compound & space group & system & theory & remark & result & experimental value \\
\hline
Ca3Mg4Y2 & P-3m1 & (10-10) surface, 9.5 Å film & MS-B86bl & doubtful: it includes the strain energy of another functional's geometry & E$_{surf}$ 0.82 J/m2 & - \\
Sn2S3 & P21/m & sheet, 2 layers & rSCAN & - & valence band maximum below the vacuum level 5.76 eV & Sn2S3 (Pnma): ionisation energy = 4.66 eV (single crystal, 300 K, XPS) \\
SnCuPt$_4$(100) slab & C2/m, #12 & t$_{film}$ = 8.8 Å & r²SCAN+SOC & - & D(E) averaged from about 0.2 eV below to about 0.2 eV above E$_F$ 0.650 states/eV per atom & - \\
ZnHgCdS$_3$ & P2$_1$, #4 & - & LDA & - & calculated VBM–CBM gap 0.56 eV & - \\